Task: estimate the DFT-LDA result for P replacing N (PN) (site 2 of 2) in monoclinic MoN₆Sc₅ in #12 (1-in-18 replacement).
Answer: density of states within about 0.4 eV of the Fermi energy 0.365 states/eV per atom

Task: estimate the HSE06 hybrid DFT result for a neutral native Cu interstitial (Cuᵢ) in orthorhombic Au₃CuGa₄Sr₂ in #21 (30-atom supercell, referenced to the pure elements) (remark: doubtful: it includes the strain energy of another functional's geometry).
Answer: defect formation energy 0.90 eV

Q: What does DFT (PBEsol) give for a (010)-oriented orthorhombic CuO₃Y surface in #57 (6.1 Å thick film)?
A: The surface energy is 1.12 J/m^2.

Task: estimate the HSE06 hybrid DFT result for a neutral Hf-on-Mg antisite in MgHfNi4 in F-43m (24-atom cell, from the pure elements) (remark: doubtful: it includes the strain energy of another functional's geometry).
Answer: defect formation energy -0.19 eV

Task: estimate the r2SCAN meta-GGA result for a neutral Pd vacancy (VPd) (site 4 of 5) in tetragonal MnPd₁₂Sb₃ in #123 (32-atom supercell, referenced to the pure elements) (remark: doubtful: it includes the strain energy of another functional's geometry).
Answer: defect formation energy 1.04 eV

Task: estimate the DFT (PBEsol) result for a thin (001)-oriented layer of BiBrMnSe₂ (thickness ~13 Å, As replacing the outermost Bi atoms).
Answer: density of states within about 0.2 eV of the Fermi energy 0.260 states/eV per atom, electron spin polarization in an energy window around E_F 70.27 % and largest atomic spin magnetic moment 4.263 Bohr magnetons

Task: estimate the HISS result for TiMoSi in Pnma.
Answer: density of states within about 0.4 eV of the Fermi energy 0.332 states/eV per atom

Task: estimate the r2SCAN meta-GGA result for a neutral Be antisite on the Si site (BeSi) in wurtzite-derived BeN₂Si (32-atom host supercell) (remark: doubtful: the moment doesn't fit the electron count, so bands are partly filled on this k-mesh).
Answer: calculated largest energy gap near the Fermi level 4.845 eV and calculated energy separation between the highest filled and lowest empty states 0.000 eV

Q: What does r2SCAN meta-GGA give for Pb replacing Au (PbAu) in orthorhombic AuBiCa in #36 (1-in-8 replacement)?
A: The a-axis lattice constant is 4.836 angstrom, the cell parameter along the b axis is 8.400 angstrom, the cell parameter along the c axis is 8.106 angstrom, the average of the 7 shortest interatomic distances from the doping site is 3.252 angstrom and the volumetric strain based on volume per atom is 4.748 %.

Task: estimate the r2SCAN meta-GGA result for a thin (112̄0)-oriented layer of BiISr₂ (slab thickness of about 10 Å, indexed in the ordered cell, Bi atoms nearest the surface replaced with Sb).
Answer: ionisation energy 3.76 eV

Task: estimate the DFT (PBEsol) result for a neutral O vacancy (3-fold site) in Zr3PbO8 in I-42m (24-atom cell).
Answer: calculated energy separation between the highest filled and lowest empty states 1.026 eV

Q: What does HSE06 hybrid DFT give for a neutral Si antisite on the Sn site (SiSn) (site 1 of 3) in triclinic Ge₉Si₂Sn₃ in #1 (28-atom supercell, referenced to the pure elements) (remark: doubtful: it includes the strain energy of another functional's geometry)?
A: The defect formation energy is 0.01 eV.